First-principles data

An In atom (bonded to 4 O; to 5 O without the defect; 2.15 Å from the defect) at an O vacancy holding one H (charge +1; as H on metal; the missing O was bonded to 2 In and 2 Ga; nearest metals In at 2.2 Å, Ga at 2.4 Å, Ga at 2.4 Å, In at 2.8 Å and Ga at 3.4 Å) in amorphous In-Ga oxide (In:Ga = 1:1) was studied in r2SCAN meta-GGA (remark: not checked against measurements; a learned potential made the glass; without the cell's charged background, about 0.2 eV higher per unit of positive charge; with the core hole its sign may differ), where its initial-state In 1s core-level shift (CLS) from the mean In binding energy in the defect-free film equals 0.54 eV and its change in the atom's initial-state In 1s binding energy on introducing the defect equals -0.10 eV.